Calculated properties

| compound | symmetry | system | functional | result |
|---|---|---|---|---|
| CoF6Zr | R-3m, no. 166 | - | hybrid DFT (HSE06) | magnitude of the largest Co magnetic moment within atomic spheres 2.67 Bohr magnetons |
| Sc5MnIr6 | Immm | 193Ir Mössbauer spectrum | DFT (r2SCAN) | average Mössbauer isomer shift (IS) referenced to iridium metal 0.86 mm/s |
| AuPd2Zn6 | P-62m, no. 189 | - | DFT (r2SCAN) | mean Bader basin volume V_Bader of Pd 17.7 Å^3; mean Bader basin volume V_Bader of Au 20.1 Å^3; mean Bader basin volume V_Bader of Zn 12.8 Å^3 |
| Cl2CuF2K2 | Cmce, no. 64 | - | DFT (r2SCAN) | average volume per atom 20.1 Å³/atom |
| In2CrF6 | P-1 | - | r2SCAN+U | net spin moment 0.00 μ_B/atom |
| Ag4Ca3La2 | P-3m1, no. 164 | - | DFT (r2SCAN) | net spin moment 0.11 μ_B/atom |
| AlYZn3 | I4mm, no. 107 | - | DFT (r2SCAN) | mean imaginary part of the interband dielectric function from 800 to 2500 nm 23 |
| MgO6OsYb2 | R-3, no. 148 | - | DFT (r2SCAN) | Os–O nearest-neighbor distance 1.97 angstrom; Mg–O nearest-neighbor distance 2.06 angstrom; Yb–O nearest-neighbor distance 2.24 angstrom |
| AsCdF6K | P312, no. 149 | - | r2SCAN with spin–orbit coupling | spin-splitting energy ΔE (VB) 1 meV; spin splitting of the conduction band 70 meV |
| Nb5Ru6V | Immm, no. 71 | - | DFT (r2SCAN) | imaginary dielectric function ε2 (interband only) at 3 eV 30; imaginary dielectric function ε2 (interband only) at 5 eV 15 |
| Ta2Pt3Zn | P4/mmm | - | DFT (r2SCAN) | Pt–Zn nearest-neighbor distance 2.69 angstrom; Ta–Pt nearest-neighbor distance 2.80 angstrom; nearest-neighbour Pt–Pt distance 2.83 angstrom |
| FeNiP | P-62m, no. 189 | - | DFT (r2SCAN) | avg. Bader charge (Fe) 0.39 e; avg. Bader charge (Ni) 0.24 e; avg. Bader charge (P) -0.63 e |